First-principles data

Crystal & Symmetry & System & Functional & Remark & Result \\
\hline
Bi5Ca8S & I-4, tetragonal & V_Ca[0] (9-fold site), 28-atom supercell & r2SCAN meta-GGA & - & average outward displacement of the defect's nearest neighbors -0.168 Å; maximum displacement of a host atom from its unrelaxed position 0.946 Å \\
Cu13Pd3 & Amm2, orthorhombic & Cu_Pd[0] (next to 11 Cu and 1 Pd), 32-atom supercell & r2SCAN meta-GGA & - & average outward displacement of the defect's nearest neighbors -0.037 Å; maximum displacement of a host atom from its unrelaxed position 0.050 Å \\
Co2Hf2Si3Zr & Cmcm, orthorhombic & V_Si[0] (next to 2 Co, 4 Hf and 3 Zr), 48-atom supercell & r2SCAN meta-GGA & - & average outward displacement of the defect's nearest neighbors -0.013 Å; maximum displacement of a host atom from its unrelaxed position 0.182 Å \\
TiW & Pmmn & neutral Ti-on-W antisite (next to 12 Ti and 2 W), 32-atom cell & r2SCAN meta-GGA & doubtful: a label or description may not fit the structure that was computed & average outward displacement of the defect's nearest neighbors 0.024 Å \\
B2LaOs2 & Fddd, orthorhombic & La_Os[0], 30-atom supercell & r2SCAN meta-GGA & - & average outward displacement of the defect's nearest neighbors 0.346 Å; maximum displacement of a host atom from its unrelaxed position 0.781 Å \\
Ta2NbMo3 & P4/mmm & neutral Mo-on-Ta antisite, 24-atom cell & r2SCAN meta-GGA & - & average outward displacement of the defect's nearest neighbors -0.021 Å; maximum displacement of a host atom from its unrelaxed position 0.022 Å \\
La4In2O & I4/mmm & neutral O vacancy, 35-atom cell & r2SCAN meta-GGA & - & average outward displacement of the defect's nearest neighbors -0.116 Å; maximum displacement of a host atom from its unrelaxed position 0.185 Å \\
RhPdCu6 & P4/mmm & neutral Rh-on-Pd antisite, 32-atom cell & r2SCAN meta-GGA & - & average outward displacement of the defect's nearest neighbors -0.011 Å; maximum displacement of a host atom from its unrelaxed position 0.012 Å \\